DFT results

r2SCAN meta-GGA predicts that the (110) surface of UNiSi2 (Cmcm) has a work function Φ of 3.0 eV.
r2SCAN meta-GGA predicts that Ca3Ge13Ir4 (Pm-3n, no. 223) has a crystallographic density Dx of 8.24 g/cm³, an E_hull (compound itself excluded from the hull) of 35 meV/atom, an E_coh of 4.68 eV atom⁻¹ and a D(EF) of 0.35 per eV per atom.
r2SCAN meta-GGA predicts that Mg3Ta4O12F2 (P21/c) has a bulk modulus B of 163 GPa.
r2SCAN meta-GGA predicts that Bi25BO40 (P23) has an atomic volume of 16 A^3/atom.